Computed values

## zinc-blende GaP [F-43m], (110) surface, 9.6 Å film
PBE results
remark: doubtful: it includes the strain energy of another functional's geometry
E_surf: 0.76 J/m^2
measured: surface energy = 1.9 J/m² (zinc-blende, (110) face)

## Pb3SSeTe [P3m1]
r2SCAN results
remark: doubtful
orientationally averaged effective hole mass (harmonic average): 0.149 m_e

## Ga5P4As [R3m], (11-20) surface, 7.8 Å film
HSE06 results
ionization potential (IP): 5.71 eV

## tetragonal CaN2 [I4/mmm], substitutional B impurity at the N site (B_{N}), on 1 of 16 sublattice sites
r2SCAN results
unit-cell parameter a: 3.608 Å
cell parameter along the c axis: 6.019 Å
d_avg (doped site to nearest atom): 1.293 Å
relative change in volume per atom: 2.568 %

## orthorhombic ordered Hf0.25Zr0.75Al3 [Amm2]
SevenNet-0 (machine-learned potential) results
cell volume per atom: 17.4 Å3/atom

## rhombohedral InGaPSb [R3m], substitutional Zn impurity at the In site (Zn_{In}), on 1 of 7 sublattice sites
WC results
average DOS within approximately ±0.4 eV of the Fermi level: 0.167 states/eV per atom

## Li4AuCuSb2 [R3m]
HSE06+D3(BJ) results
calculated direct band gap: 0.627 eV

## tetragonal Y2ScInN4 (100) surface [I-4m2], 9.6 Å thick film
LDA results
ionization potential (IP): 3.98 eV